Computed values

At the r²SCAN on r²SCAN+rVV10 geometries level, the reaction Si-H + NH3 → Si-NH2 + H2 of one molecule with one Si-H bond in hydrogenated amorphous silicon nitride (a-SiN:H, 20 at.% H, Si$_{44}$N$_{62}$H$_{26}$ supercell) (search over bonds of this kind, lowest result) (remark: the same calculation in r2SCAN+rVV10 missed its lab check on reaction energies; the glass is a bond-switching model) shows a reaction energy (relative to the gas-phase molecule and pristine glass, by-product in the gas phase, negative if exothermic) of -0.75 eV. At the r²SCAN+rVV10//rev-vdW-DF2 level, NH$_{3}$/NiSi$_{2}$(111) (Si-terminated) (remark: the same calculation in rev-vdW-DF2 missed its lab check) shows an adsorption energy E$_{ads}$ (negative = bound) of -0.95 eV.